Computed values

Task: estimate the r2SCAN+rVV10 result for the reaction Si-O + H2S → Si-SH + H-O of one molecule with one Si-O bond in amorphous Si36O75H6 cell representing SiO2 with one OH per six silicon atoms (once the molecule has reacted with one 1.63 Å bond between the attacked Si (bonded to 4 O) and the leaving O (bonded to 2 Si, bond angle 136°), selected for its low transition state) (remark: the glass is a bond-switching model).
Answer: distance between the attacked Si and the leaving O 2.41 Å, distance between the attacked Si and the S of the molecule 2.11 Å, separation between the incoming molecule's S and the transferred H 3.10 Å and distance of the transferred hydrogen atom from the leaving oxygen atom 0.97 Å

Q: What does LAK on r2SCAN geometries give for a Ga atom (bonded to 4 O; 2.44 Å from the defect) at interstitial H (charge +1; as a hydroxyl; nearest metals Zn at 2.4 Å, Ga at 2.4 Å, In at 2.4 Å, Zn at 2.6 Å and In at 2.7 Å) in amorphous In-Ga-Zn oxide (In:Ga:Zn = 2:1:3) (remark: such values missed their lab check; a learned potential made the glass; includes a lasting rearrangement of the glass; the sign means little, as η is near 1)?
A: The ⁷¹Ga C_Q is -16.6 MHz.

Q: What does r2SCAN on HSE06 geometries give for the Li–Pt complex (Li_i–Pt_Si) in elemental silicon (charge 0, spin 1/2, about C1 symmetry, nucleus: Pt with 4 Si at 2.34 to 2.36 Å and 1 Li at 2.50 Å, part of the defect and with the most spin) (remark: transition-metal guests' couplings missed their lab check; the ground state is unsure; the orbital term is left out, and may be large; in a test radical the isotropic part was over 25% off the all-electron value)?
A: The b(¹⁹⁵Pt) (A_∥ = a_iso + 2b) is 244 MHz.

Q: What does a mean-field microkinetic model on optB88-vdW//rev-vdW-DF2 (worse than guessing on published processes) give for thermal ALD of Ni on the (111) surface of Ni with alternating Ni(Me-amd)2 and N2O pulses, precursor first (doses: 10 Pa for 2 s then 100 Pa for 10 s, with 5 s purges, Me-amd: N,N'-dimethylacetamidinate) (remark: this model missed its lab check; the model has no sink for the precursor's carbon, so any that stays limits growth)?
A: The T_min of the ALD window (scan range 50–400 °C) is 300 °C.

Task: estimate the rev-vdW-DF2 result for H2* splitting into 2 H* on Rh(111) precovered with 2.5 Me-amd per nm² (1.57 nm² cell, Me-amd: N,N'-dimethylacetamidinate) (remark: this method missed its lab check on clean surfaces' barriers; it may split as it lands).
Answer: transition-state energy relative to the adsorbed reactant 0.01 eV

Task: estimate the HSE06//r2SCAN+rVV10 result for the removal of one surface atom as LaF3(g) on rearranged form of fluorinated hexagonal La2O3(0001), with F, after replacing 5.0 O per nm² by 2 F each (1.20 nm² slab cell) (remark: not checked against measurements; an upper bound).
Answer: lowest removal energy found among the sites, with any ligands supplied by the surface 4.24 eV

Q: What does r2SCAN give for a Ga atom (bonded to 4 O at 1.84 to 1.91 Å) in amorphous InGaZnO_x (In/Ga/Zn molar ratio 2/3/1) (sample 8, generated by quenching, no defect introduced) (remark: such values missed their lab check; a learned potential made the glass)?
A: The ⁷¹Ga C_Q is 11.5 MHz and the η (EFG) is 0.84.

Q: What does r2SCAN on HSE06 geometries give for a Ta dopant on a Hf site in polar orthorhombic hafnium dioxide (space group Pca21) (charge -1, spin 1, about C1 symmetry, nucleus: O with 3 Hf at 2.11 to 2.22 Å and 1 Ta at 2.19 Å, 2.19 Å from the atom with the most spin) (remark: the electron may be partly the host's own)?
A: The electric quadrupole interaction constant eQV_zz/h of O-17 is -1.66 MHz and the Voronoi spin population of the atom is 0.073 electrons.